Calculations on H2 Mg1 Rh7 (space group P4/mmm, no. 123) with DFT-PBE yield a total magnetic moment per atom of 0.00 μ_B/atom.
With r2SCAN+U, we obtain for TiF2 (space group Fm-3m) (remark: the magnetic order is undecided) a total magnetic moment per atom of 0.67 μ_B/atom.
Calculations on Rb2Au2ZnAs2 (space group C2/m) with DFT (r2SCAN) yield a total magnetic moment per atom of 0.00 μ_B/atom.
Calculations on manganese(II) carbonate (MnCO₃) (space group R32, no. 155) with r2SCAN+U yield a total magnetic moment per atom of 0.00 μ_B/atom.
Calculations on F2 Hg4 S1 (space group C2, no. 5) with r2SCAN+D4 yield a total magnetic moment per atom of 0.00 μ_B/atom.
With DFT (r2SCAN), we obtain for Fe4 Mn1 Sc1 Si4 (space group Pmc2₁, no. 26) a total magnetic moment per atom of 0.00 μ_B/atom.
Calculations on K1 Ni2 O6 Te1 (space group P2₁, no. 4) with DFT-PBE yield a total magnetic moment per atom of 0.00 μ_B/atom.
With DFT (r2SCAN), we obtain for BaTc2As2 (space group I4/mmm) (remark: the magnetic order is undecided) a total magnetic moment per atom of 0.34 μ_B/atom.